Within r²SCAN+rVV10, wurtzite-structure AlN containing 16.7 at.% magnesium and 8.33 at.% tantalum relative to total cations ((0001) film, biaxial strain ε = +2%, one quasi-random cation arrangement in an Al36Mg8Ta4N48 cell) (remark: not checked against measurements) is found to have a static permittivity perpendicular to c (at fixed strain) of 8.83 and a static permittivity along c (at fixed strain) of 11.10.
Within r²SCAN+rVV10 with PBEsol's Born charges and ε∞, a (110) superlattice of rutile TiO2 and SiO2 (2 and 1 cation planes in turn, stress-free, space group Cmcm, the ideal rutile cell's axes a ≤ b, single domain at 0 K and fixed strain) (remark: this method missed its lab check; functionals give different space groups; one mode may be slightly unstable; undoped rutile TiO2 comes out much too soft) is found to have a permittivity between fields of ±1 MV/cm (normal to the layers) of 34.0, a polarization induced by 1 MV/cm (normal to the layers) of 2.92 μC/cm² and an energy density stored at 1 MV/cm (normal to the layers) of 1.46 J/cm³.